DFT results

| compound | case | method | remark | result |
|---|---|---|---|---|
| β-TaNO | Ge dopant on a N site, substituted fraction x = 1/8 | PBEsol | doubtful: it includes the strain energy of another functional's geometry | substitution energy 8.1 eV |
| 2H-WSSe | 2D sheet, 3-layer slab | vdW-DF-cx | - | cleavage energy 0.5 J/m² |